Computed values

compound & space group & case & method & result \\
\hline
ordered Sc1.5In0.5N & P6_3/mmc & P_N center, dopant: P, 25% & PBEsol & density of states within about 0.4 eV of the Fermi level 0.376 states/eV per atom \\
AgCu9 intermetallic & Cmmm & - & MS-B86bl & density of states within about 0.2 eV of the Fermi level 0.302 states/eV per atom \\